First-principles data

gas-phase dissociative ionization e⁻ + MoCpMe(CO)3 → MoMe(CO)3⁺ + Cp + 2 e⁻; r2SCAN-D4//ωB97X-D3(BJ) (remark: not checked against measurements); thermochemical threshold at 0 K: 11.31 eV
gas-phase electron-impact dissociative ionization CCl + e⁻ → C⁺ + Cl + 2e⁻; CCSD(T)//ωB97X-D3(BJ) (remark: not checked against measurements); thermochemical threshold at 0 K: 15.27 eV